DFT results

Within r2SCAN + T-matrix and Boltzmann transport, an arsenic-for-magnesium substitution (As<sub>Mg</sub>) in MgO (1 × 10²⁰ cm⁻³ neutral defects, each with 1 unpaired spin) (remark: this method missed its lab check; leaves out scattering by the defect's spin or reorientation) is found to have a mean phonon-defect scattering rate from the force-constant change alone (2 THz) of 1.5 ns⁻¹, a mean phonon-defect scattering rate from the force-constant change alone (3 THz) of 9.2 ns⁻¹, a mean phonon-defect scattering rate from the force-constant change alone (4 THz) of 38 ns⁻¹, a mean phonon-defect scattering rate from the force-constant change alone (6 THz) of 120 ns⁻¹, a mean phonon-defect scattering rate from the force-constant change alone (8 THz) of 120 ns⁻¹ and a mean phonon-defect scattering rate from the force-constant change alone (12 THz) of 160 ns⁻¹.
the reaction CH3OH* → CH3* + OH* on Ru(10-15) precovered with 2.4 Me-amd per nm² (1.69 nm² cell, Me-amd: N,N'-dimethylacetamidinate) was studied in harmonic transition-state theory on rev-vdW-DF2 (remark: this method missed its lab check on clean surfaces' barriers), where its log10 of the forward rate constant in s⁻¹ (200 °C) equals -1.0, its log10 of the forward rate constant in s⁻¹ (300 °C) equals 1.6, its log10 of the forward rate constant in s⁻¹ (400 °C) equals 3.4, its log10 of the backward rate constant in s⁻¹ (300 °C, per site at unit coverages) equals -7.0 and its log10 of the reaction probability per collision from the gas (300 °C, if the layer doesn't block it) equals -9.4.
Within LAK on r2SCAN geometries, Ca-doped GaAs (F-43m, 6.9×10²⁰ cm⁻³, 3.12% of Ga sites substituted) (neutral dopants on a regular lattice, r2SCAN cell of the dopant-free crystal, SOC off) (remark: not checked against measurements) is found to have a Fermi level below the valence band edge of 0.156 eV and a Fermi level below the conduction band edge of 1.534 eV.
Te at the Cu(111)/β-Si<sub>3</sub>N<sub>4</sub>(0001) coincidence interface (preferred site, area per solute 0.50 nm², surface cell ratio 9:1, relative rotation 0°, residual Si<sub>3</sub>N<sub>4</sub> strain -0.3% / -0.3%) was studied in r2SCAN (remark: an idealized interface, with no sites tried inside the Si3N4), where its shortest Te-Cu distance from the solute equals 2.55 Å, its shortest Te-N distance from the solute equals 3.38 Å, its Bader charge of the Te solute equals -0.15 e and its Voronoi volume of the Te solute equals 15.0 Å³.
Within r2SCAN+rVV10, an uncharged 180° domain wall in a CuInP2S6-type monolayer of CuAlP2Se6 (started between two rows of mobile ions, two walls per 2 cells) (remark: not checked against measurements; the wall may be at a saddle, and functionals differ widely) is found to have a wall energy (negative if stripes are preferred) of -12.13 meV/Å and a peak polar displacement between the walls as a share of the uniform layer's of 1.08.
The reaction SnH4(g) → SnH3* + H* (dissociative adsorption) at the two atoms of one dimer (bare Ge and bare Ge) on 2×1-reconstructed Ge(001), otherwise Cl-terminated (periodic surface cell, 2.56 nm²) was studied in HSE06-D3(BJ)//r2SCAN+rVV10 with a ωB97M-V cluster correction (remark: r2SCAN+rVV10 missed its lab check on barriers), where its activation barrier (from the adsorbed state) equals 0.34 eV, its transition-state energy (relative to the separated reactants) equals -0.61 eV and its reverse barrier equals 1.62 eV.
Within transition-state theory on r2SCAN+rVV10, the etch step (*N)2(*NH)SiCl + HCl(g) + H2O(g) → (*N)2SiCl2···*NH2 + H2O(g) (HCl adding across the Si-N back bond (to *NH), with H2O as the proton's relay) on β-Si<sub>3</sub>N<sub>4</sub>(0001) with Cl and NH coverages of 6.0 and 6.0 nm⁻² (supercell cross-section 1.50 nm²) (remark: this method missed its lab check on barriers; a higher saddle may lie on the way; a lower path may exist; the products lie above the transition state) is found to have a log10 of the rate constant of crossing the barrier in s⁻¹ (from the adsorbed state, 25 °C) of -26.8, a log10 of the rate constant of crossing the barrier in s⁻¹ (from the adsorbed state, 250 °C) of -11.7 and a log10 of the rate constant of crossing the barrier in s⁻¹ (from the adsorbed state, 600 °C) of -3.8.
Within HSE06, an O vacancy with added S near the interface of SiO2 on the polar faces of 4H-SiC (0.9 Å into the amorphous SiO2 from interface 1, the Si face, (0001), of 4H-SiC against SiO2) (remark: one site in one model; one charge is only metastable; this method missed its lab check) is found to have a transition level above valence band of 4H-SiC (+1/0) of -0.30 eV.
The reaction O-H* + O-Mg(C5H5)* → (O)2Mg* + CpH (later ligand exchange; following O-H* + MgCp2 → O-Mg(C5H5)* + CpH; the grafted Mg is bonded to two O and one OH of the surface) on hydroxylated monoclinic HfO2(-111), with 2.3 terminal OH and 2.3 bridging OH per nm² (1.31 nm² cell) was studied in r2SCAN+rVV10 (remark: charges from the smooth valence density), where its Bader charge of the reacting Hf atom at the transition state equals 2.64 e, its Bader charge of the reacting O atom at the transition state equals -1.27 e, its Bader charge of the reacting H atom at the transition state equals 0.33 e and its Bader charge of the reacting Mg atom at the transition state equals 1.67 e.
A Hf atom (bonded to 6 O at 2.03 to 2.17 Å; 2.0 Å from the defect's centre; 2.8 Å into the monoclinic HfO2(010) from the electrode's outer plane) at an O vacancy (1.8 Å into the monoclinic HfO2(010) from the electrode's outer plane) in a stack of monoclinic HfO2(010) between W(110) electrodes with 5.6 more O per nm² was studied in r2SCAN (remark: one small model of the interface), where its Bader charge of Hf (ground state) equals 2.56 e and its gain of electrons on the atom with a core hole (in the bands within about 1 eV of the Fermi level) equals 0.48.
Within LC-ωPBE-D3(BJ)/SMD//B3LYP-D4 with no outer waters, the aqueous complexation reaction [V(H<sub>2</sub>O)<sub>6</sub>]³⁺ + C<sub>2</sub>H<sub>3</sub>O<sub>2</sub>⁻ = [V(C<sub>2</sub>H<sub>4</sub>O<sub>2</sub>)(OH)(H<sub>2</sub>O)<sub>4</sub>]²⁺ + H<sub>2</sub>O (ligand, in any protonation state: acetate) (remark: the same calculation in ωB97M-V/SMD missed its lab check; the method's mean absolute error on like measurements is 10.4 log units) is found to have a log10 of the binding constant at 25 °C of 15.0.
one Br atom on free-standing graphene with a four-atom hole (one C and its three neighbours) was studied in RPBE-D3(0) on r2SCAN+rVV10 geometries (remark: barely checked against measurements), where its binding energy (at its deepest site, against the free atom, positive if bound) equals 1.14 eV, its energy relative to ½ Br2 (at its deepest site) equals -0.03 eV and its energy relative to an adatom on the pristine sheet (at its deepest site) equals -0.34 eV.
Within r2SCAN on HSE06 geometries, a vacancy on the zirconium sublattice next to a phosphorus-for-silicon substitution (V<sub>Zr</sub>–P<sub>Si</sub>) in ZrSiO<sub>4</sub> (I4<sub>1</sub>/amd, tetragonal) (charge 0, spin 1/2, about C1 symmetry, nucleus: Zr with 8 O at 1.97 to 2.38 Å, 2.38 Å from the atom with the most spin) (remark: this charge is never the stable one) is found to have a quadrupole coupling eQVzz/h of ⁹¹Zr of -47.5 MHz and a net spin on the atom (in its Voronoi cell) of -0.010 electrons.
Within r2SCAN on HSE06 geometries, a zinc-for-aluminum substitution next to an yttrium-for-aluminum substitution (Zn<sub>Al</sub>–Y<sub>Al</sub>) in corundum (Al<sub>2</sub>O<sub>3</sub>) (charge +1, spin 1, about C1 symmetry, nucleus: Zn with 4 O at 1.87 to 2.05 Å, part of the defect, 2.51 Å from the atom with the most spin) (remark: the isotropic part lacks core polarization) is found to have an isotropic ⁶⁷Zn hyperfine coupling a of -12.4 MHz and an axial ⁶⁷Zn hyperfine coupling b (A∥ = a + 2b) of -1.64 MHz.
Within r2SCAN-D4//ωB97X-D3(BJ), the reactant complex of the gas-phase ligand exchange TaH3Cp2 + Zn(C2H5)2 → TaH2(C2H5)Cp2 + ZnH(C2H5) (singlet spin state) (remark: not checked against measurements) is found to have an enthalpy at 298 K relative to the separated reactants of -49.4 kJ/mol.
V<sub>Ag</sub>-mediated Zn<sub>Ag</sub> diffusion in Ag (path: the lowest for long-range travel) was studied in RPBE, where its migration barrier equals 0.43 eV.
The reaction OH* + H2S → SH* + H2O (surface group's replacement) on hydroxylated hexagonal La<sub>2</sub>O<sub>3</sub>(0001) (10.0 OH nm⁻²) (periodic surface cell, 1.20 nm²) was studied in rev-vdW-DF2//r2SCAN+rVV10 (remark: not checked against measurements; the product isn't quite the equation's), where its reaction energy (from the separated reactants to the separated products) equals -0.23 eV, its reaction energy (from the separated reactants to the adsorbed products, before desorption) equals -0.59 eV and its desorption energy of the gaseous product equals 0.36 eV.
the aqueous cleavage of the Si-O bond of Si(OH)3-OSi(OH)3 (a cluster model of SiO2) by HF (2 further explicit waters, etchant at 1 mol/L, associative path) was studied in LC-ωPBE-D3(BJ)/SMD//B3LYP-D4 (remark: this method missed its lab check; the change with temperature is unreliable), where its log10 of the Eyring rate per bond in s⁻¹ (80 °C, 1 mol/L of etchant) equals 2.2.
Within PBEsol + Landauer transport, Ti on the Co site at the Σ3 (112)[1-10] symmetric tilt GB in CaF₂-type CoSi<sub>2</sub> (2.89 solutes per nm² of boundary) (remark: the same calculation in r2SCAN missed its lab check on pure metals' clean boundaries; may not be converged) is found to have a specific resistance added to the clean boundary's of 0.28 fΩ m², a specific resistance of 1.88 fΩ m², a mean electron reflection probability of 60.6 % and a Landauer conductance per area of 0.3219 ×10¹⁵ S/m².
Within r2SCAN, an unsupported (110) film with a thickness of 0.7 nm, made of Nb (Im-3m, cubic) (3 atomic planes, ordered array of 6.4 O adatoms per nm² on the upper surface) (remark: not checked against measurements) is found to have an adsorption energy per O atom (against ½ O2, negative if bound, without zero-point energy) of -4.71 eV.
Within r2SCAN, an O atom (bonded to 2 Ga and 1 Zn; to 2 Ga and 2 Zn without the defect; 2.68 Å from the defect) at an O vacancy holding one H (charge +1; as H on metal; the missing O was bonded to 2 Ga and 2 Zn; nearest metals Ga at 2.2 Å, Zn at 2.4 Å, Ga at 2.4 Å, Zn at 2.6 Å and Ga at 3.5 Å) in amorphous Ga-Zn-O with Ga:Zn = 2:1 (remark: such values missed their lab check; a learned potential made the glass) is found to have a quadrupole coupling C_Q of ¹⁷O of 5.14 MHz and a field-gradient asymmetry η of 0.41.
Within ωB97X-D3(BJ), gaseous Ta(NH2)3Cp2 is found to have a dipole moment of 3.15 D.
an antiparallel bilayer of H-WTe2 in AbA CbC stacking (sites lettered from the bottom, anions in capitals) was studied in r2SCAN+rVV10, where its interlayer spacing between the facing atomic planes equals 3.749 Å, its interlayer shear mode of rigid layers equals 7.5 cm-1 and its interlayer breathing mode of rigid layers equals 19.2 cm-1.
Within LAK on r2SCAN geometries, an O atom (bonded to 1 In, 2 Ga and 1 Zn; to 1 In and 2 Ga without the defect; 2.62 Å from the defect) at interstitial H (charge -1; as H on metal; nearest metals Ga at 1.7 Å, Zn at 1.8 Å, Ga at 2.7 Å, Ga at 3.1 Å and In at 3.2 Å) in amorphous indium gallium zinc oxide with an atomic ratio of In:Ga:Zn = 2:3:1 (remark: such values missed their lab check; a learned potential made the glass; usually not the lowest form at this charge) is found to have a quadrupole coupling C_Q of ¹⁷O of 4.02 MHz.